DD-PBE0 on HSE06 geometries gives Re_i in diamond cubic Si (charge -1, spin 1, about Td symmetry, nucleus: Si with 4 Si at 2.35 to 2.36 Å, 8.17 Å from the atom with the most spin, mean of 12 alike) (remark: sensitive to the k-mesh; the isotropic part lacks core polarization) an isotropic hyperfine constant a(²⁹Si) of -3.76 MHz and a ²⁹Si dipolar hyperfine coupling T (A∥ = a_iso + 2T) of -0.23 MHz.